[HSE06 on r²SCAN geometries] amorphous In-Zn oxide (In:Zn = 2:1), In atom (bonded to 5 O at 2.11 to 2.17 Å), defect-free, quenched sample 7 (remark: such values missed their lab check, which had only other elements; a learned potential made the glass): quadrupole coupling C_Q of ¹¹⁵In = 191 MHz
[rev-vdW-DF2//r²SCAN+rVV10] Ru(10-10) slab, initially bare, with N surface coverage of 1.1 atoms per square nanometre, reaction NH3(g) → N(surface) + 3/2 H2(g), 0.92 nm² surface cell (remark: r2SCAN+rVV10 missed its lab check; r2SCAN+rVV10's magnetism here may be an artefact): mean reaction energy (from zero up to this coverage) = 0.10 eV
[DFT-r2SCAN] a-InGaZnO (In:Ga:Zn = 2:1:1), O atom (neighbours Zn at 1.96 Å (which has 4 O), In at 2.12 Å (6 O), In at 2.22 Å (6 O), In at 2.32 Å (5 O); 2.15 Å from the defect) at an O vacancy (charge 0; the missing O was bonded to 3 In and 1 Zn; nearest metals In at 1.8 Å, Zn at 2.1 Å, In at 2.3 Å, In at 2.3 Å and Ga at 3.3 Å) (remark: such values missed their lab check; a learned potential made the glass): quadrupole coupling C_Q of ¹⁷O = -2.69 MHz, field-gradient asymmetry η = 0.75
[ωB97X-D3(BJ)] gas-phase reaction Hf(CH3)2Cp2 + Si(OH)3(Si(OH)3) → Hf(Si(OH)3)(CH3)Cp2 + Si(OH)3(CH3), second reactant: a molecular model of an oxygen vacancy, which is an Si-Si bond; surface modeled: silica: Hf-Si distance (new bond in the first product) = 2.69 Å, Hf-Si Mayer bond order (new bond in the first product) = 0.89, Hirshfeld charge on the Hf in the first product = 0.45 e, Si-C distance (new bond in the second product) = 1.85 Å, Si-C Mayer bond order (new bond in the second product) = 1.15, Hirshfeld charge on the Si in the second product = 0.52 e
[HISS] near-interface H interstitial in nitrided SiO2/4H-SiC on the polar faces, 4.7 Å into the 4H-SiC from interface 2, the C face, (000-1), of 4H-SiC against nitrided SiO2, bonded to 1 C at charge +1, bonded to 4 Si at charge -1 (remark: one site in one model; a metastable level in HSE06; its depth differs with its charge; the same calculation in HSE06 missed its lab check): transition level above valence band of 4H-SiC (0/-1) = 1.56 eV
[HSE06 on r²SCAN geometries] a-InGaZnO (In:Ga:Zn = 10:1:1), O atom (bonded to 2 In and 1 Zn; to 3 In and 1 Zn without the defect; 3.02 Å from the defect) at interstitial H (charge -1; as a hydroxyl; nearest metals In at 2.6 Å, In at 2.6 Å, In at 2.7 Å, In at 2.8 Å and In at 3.1 Å) (remark: such values missed their lab check; a learned potential made the glass; it may ionize in a larger cell; metals trap two of the electrons, and in HSE06 such forms are almost never as stable as charge +1): quadrupole coupling C_Q of ¹⁷O = 5.59 MHz
[DFT-HSE06] cubic indium phosphide in No. 216, Na_{In} center, M_tot = 0 μ_B at q = 0, M_tot = 1 μ_B at q = -1 (remark: the spin is unsure): mass-weighted displacement ΔQ between the charge states (0/-1) = 11.21 amu^½ Å, largest displacement of an atom between the charge states (0/-1) = 1.02 Å
[rev-vdW-DF2] 2×1-reconstructed (100) face of germanium with each row consisting of identically oriented SH–Ge–Ge–H dimers, band of the Ge-S stretch of SH bonded to Ge (2 modes per cell) at the reacting site after the step S-H* + Hf(NMe2)4 → S-Hf(NMe2)3* + HNMe2, cell area 1.3 nm² (remark: the product may have lower forms): harmonic wavenumber (intensity-weighted mean) = 350 cm-1
[binary-encounter-Bethe (BEB) theory on G0W0 levels//ωB97X-D3(BJ)] gaseous Si(OtBu)3, name: tris(tert-butoxo)silicon (remark: not checked against measurements): total electron-impact ionization cross section at 8 eV = 0.0841 Å², total electron-impact ionization cross section at 10 eV = 0.342 Å², total electron-impact ionization cross section at 12 eV = 1.20 Å², total electron-impact ionization cross section at 15 eV = 5.01 Å², total electron-impact ionization cross section at 20 eV = 14.7 Å², total electron-impact ionization cross section at 30 eV = 28.9 Å²
[r²SCAN on r²SCAN+rVV10 geometries] fluorinated (001) surface of monoclinic HfO2 with a bridging F coverage of 7.6 nm⁻², C atom (bonded to 3 H and N; one of 6 alike) of intact adsorbed HfCp(NMe2)3, adsorbed at a surface density of 0.95 × 10¹⁴ per cm² (remark: one of several forms of this termination; the surface is metastable, as it has a lower form): Bader charge of C (ground state) = 0.33 e, Bader charge of C (with the core hole, counting its charge) = -0.77 e, adsorbate's gain of Bader electrons with the core hole (which overstates the charge transfer) = 0.14, range of the initial-state C 1s shifts over the like atoms (highest less lowest) = 0.31 eV
[DFT-r2SCAN] a-InGaZnO (In:Ga:Zn = 2:3:1), O atom (neighbours Ga at 1.80 Å (which has 4 O), In at 2.14 Å (6 O), In at 2.14 Å (6 O)), quenched, defect-free, sample ID 6 (remark: not checked against measurements; a learned potential made the glass): initial-state O 1s binding-energy shift (relative to its element's mean in the defect-free film) = -0.30 eV
[PBEsol ΔSCF on r²SCAN+rVV10 geometries] clean NiSi(010) (Pnma setting, b the shortest axis), Cl atom (bonded to Si of the surface) of reacted NbCl5 (split into Cl3Nb (on Ni and Si), Cl (on Si) and Cl (on Ni and Si)), adsorbed at a surface density of 0.89 × 10¹⁴ per cm² (remark: its lab check passed, but had no case like this; the thin slab distorts; the surface is metastable, as it has a lower form; other products may be lower): core-level Cl 2p3/2 binding energy (from the Fermi level, calibrated to one measured line) = 198.38 eV
[DFT-PBEsol] (Na, Nb) co-substituted perovskite CaTiO3 (1 Na on Ca sites and 1 Nb on Ti sites per 8 formula units), SQS, no configurational averaging, zero stress, space group: P1, pseudocubic axes: a ≤ b ≤ c (remark: not checked against measurements; the perovskite cell's tilts and polarity may come from its cation order; includes local shifts around the defects): mean polar displacement of Ti along a = 0.020 Å, mean polar displacement of Ti along b = 0.017 Å, mean polar displacement of Ti along c = 0.080 Å
[LAK on r²SCAN geometries] a-InGaZnO (In:Ga:Zn = 1:1:2), O atom (bonded to 1 In, 1 Ga and 2 Zn; 2.59 Å from the defect) at interstitial H (charge -1; as a hydroxyl; nearest metals Zn at 2.2 Å, In at 2.4 Å, Zn at 2.4 Å, Zn at 2.7 Å and Zn at 3.0 Å) (remark: such values missed their lab check; a learned potential made the glass; it may ionize in a larger cell; metals trap two of the electrons, and in HSE06 such forms are almost never as stable as charge +1): quadrupole coupling C_Q of ¹⁷O = 3.58 MHz
[optB88-vdW//rev-vdW-DF2] SiH3SiH2 adsorbed on Ru/Si-terminated CsCl-type RuSi(110) precovered with 3.1 PF3 per nm², surface cell area 0.97 nm² (remark: the same calculation in rev-vdW-DF2 missed its lab check on clean surfaces; an adsorbate has partly split; a bond is so stretched that an adsorbate may be little more than its pieces; an adsorbed state may be short-lived): change in adsorption energy from the clean surface (positive if weaker) = 0.34 eV
[HSE06 + one-dimensional multiphonon theory] wurtzite gallium nitride, (F_{i}–Fe_{Ga}) defect complex, M_tot = 4 μ_B at q = 0, M_tot = 5 μ_B at q = -1 (remark: the same atoms are lower as another defect; other routes probably dominate; such values missed their lab check badly, and real capture can be far faster): direct multiphonon capture cross-section at 300 K (electron capture at charge 0) = 1.4e-21 cm², direct multiphonon capture cross-section at 150 K (electron capture at charge 0) = 4.6e-22 cm², direct multiphonon capture cross-section at 450 K (electron capture at charge 0) = 7.1e-21 cm², direct multiphonon capture coefficient at 300 K (electron capture at charge 0) = 3.6e-14 cm³/s, activation energy of the capture cross-section near 300 K (electron capture at charge 0) = 0.08 eV
[r²SCAN+rVV10 on rescaled rev-vdW-DF2 geometries] hydrogen replacing one aluminum atom in the outermost layer of the (110) surface of RuAl terminated by aluminum and ruthenium, H off-centre in the vacancy, vacancy formation energy included (remark: the same calculation in rev-vdW-DF2 missed its lab check on pure metals; the slab may have a lower magnetic state): substitution energy (H taken from gaseous ½ H2, Al returned to solid Al) = 2.70 eV, segregation energy (from the like site 4.2 Å deep, negative if this site is favored) = -1.47 eV
[rev-vdW-DF2] α-cristobalite SiO2(101) slab bearing 4.9 single silanols (≡Si-OH) per square nanometer of surface, band of the twist of CH2 bonded to C and Zn (mixed with the rock of CH3 bonded to C; one mode per cell) at the reacting site after the step Hf-O-H* + ZnEt2 → Hf-O-ZnEt* + C2H6 (earlier: HfCl4 binds at O-H and loses Cl as HCl, then H2O replaces the grafted group's Cl with OH, releasing HCl (three times)), cell area 1.6 nm² (remark: such values missed their lab check in r2SCAN+rVV10; the product may have lower forms): harmonic wavenumber = 1212 cm-1
[DFT-HSE06] rutile SnO2 in P42/mnm, Cd on Sn's site, charge -1, spin 1/2, about C2h symmetry, nucleus: O with 2 Sn at 2.01 Å and 1 Cd at 2.16 Å, 3.05 Å from the atom with the most spin, mean of 2 alike: net p spin on the atom (in its PAW sphere) = 0.080 electrons
[PBE0-D3(BJ) on r²SCAN+rVV10 geometries] ZrSiO4 with an amorphous structure, reaction Si-O + H2 → Si-H + H-O of one molecule with one Si-O bond, single typical site, bond length 1.67 Å, target Si coordination: 4 O, leaving O coordination: 1 Si and 2 Zr, angles to the bond at O: 126°, 129° (remark: not checked against measurements; a learned potential made the glass; the search is unsure in glasses with a metal): energy of the molecule beside the bond before it reacts (relative to the free gas and the empty glass) = 0.06 eV
[ωB97X-D3(BJ)] the gas-phase ligand exchange RhCl(CO)2 + GeH4 → RhH(CO)2 + GeH3Cl: transition-state entropy at 298 K and 1 bar (relative to the separated reactants, singlet path, step 2 of 2) = -146.4 J/(mol K), zero-point contribution to the transition-state enthalpy (relative to the separated reactants, singlet path, step 2 of 2) = 3.2 kJ/mol
[ωB97M-V/SMD//B3LYP-D4 with 12 explicit outer waters and a learned potential's vibrations] the aqueous conversion of [Zr(C6H10NO4)(OH)(H2O)2] (capped trigonal prismatic, singlet, ligand bound by 2 alcohol O, 1 amine N and 1 carboxyl O) to [Zr(C6H11NO4)(OH)2(H2O)] (pentagonal bipyramidal, singlet, ligand bound by 1 alcohol O, 1 alcohol OH, 1 amine N and 1 carboxyl O, protonated at coordinated alcohol O), balanced by liquid water; ligand, in any protonation state: bicinate (remark: not checked against measurements; unsure by about 10 kJ/mol): standard Gibbs energy change at 25 °C = 16.0 kJ/mol
[transition-state theory with Eckart tunneling on ωB97M-V//ωB97X-D3(BJ)] reaction of Ta(CH3)3Cl2 with CH3OH to form Ta(CH3O)(CH3)3Cl and HCl in the gas phase (remark: this method missed its lab check on rates): log10 of the reaction probability per collision (100 °C, high-pressure limit) = -7.6, log10 of the reaction probability per collision (200 °C, high-pressure limit) = -7.0, log10 of the reaction probability per collision (300 °C, high-pressure limit) = -6.6, log10 of the reaction probability per collision (400 °C, high-pressure limit) = -6.2
[DFT-r2SCAN] a-InGaZnO (In:Ga:Zn = 5:1:6), In atom (bonded to 5 O; to 6 O without the defect; 3.50 Å from the defect) at interstitial H (charge -1; as a hydroxyl; nearest metals In at 2.7 Å, Zn at 2.7 Å, Ga at 2.8 Å, Zn at 2.8 Å and Zn at 3.3 Å) (remark: such values missed their lab check, which had only other elements; a learned potential made the glass; it may ionize in a larger cell; metals trap two of the electrons, and in HSE06 such forms are almost never as stable as charge +1): quadrupole coupling C_Q of ¹¹⁵In = -290 MHz, field-gradient asymmetry η = 0.36